Calculations on Ni6SiS2 in I4mm with GGA-PBEsol yield a density of states within about 0.2 eV of the Fermi level of 0.572 states/eV per atom, a shear modulus (Hill average) of 71.78 GPa, a Young's modulus (Hill average) of 189.0 GPa, an elastic constant C11 of 248.1 GPa, an elastic constant C12 of 135.3 GPa and an elastic constant C13 of 124.1 GPa. With HSE06, we obtain for a (010) slab of TiNbNi in Ima2 (9.1 Å film) a density of states within about 0.2 eV of the Fermi level of 0.825 states/eV per atom. Calculations on a (100) slab of Ca3Mg2Al7 in C2/m (13.8 Å film) with MS-B86bl yield a density of states within about 0.2 eV of the Fermi level of 0.405 states/eV per atom. Calculations on a (001) slab of SrMg4Ag2 in P42/mnm (4.6 Å film) with SCAN+rVV10 (remark: doubtful) yield a density of states within about 0.2 eV of the Fermi level of 0.516 states/eV per atom. With HSE06, we obtain for the (11-20) surface of SrMgIrO6 in P312 (5.2 Å film) a density of states within about 0.2 eV of the Fermi level of 0.312 states/eV per atom. With GGA-PBEsol, we obtain for a (10-10) slab of D019 Fe3Ge in P63/mmc (8.8 Å film) a density of states within about 0.2 eV of the Fermi level of 0.837 states/eV per atom, a spin polarisation near the Fermi level of 10.80 % and a largest spin moment on one atom of 2.364 μB. Calculations on the (100) surface of PtNi8 in I4/mmm (15.0 Å film) with HSEsol (remark: doubtful: the cells may be in different spin or electronic states, so their differences needn't come from the stated change) yield a density of states within about 0.2 eV of the Fermi level of 0.213 states/eV per atom, a spin polarisation near the Fermi level of -6.45 % and a largest spin moment on one atom of 1.129 μB. With HSE06, we obtain for the (100) surface of BaZn2Al5 in Immm (10.6 Å film) a density of states within about 0.2 eV of the Fermi level of 0.317 states/eV per atom.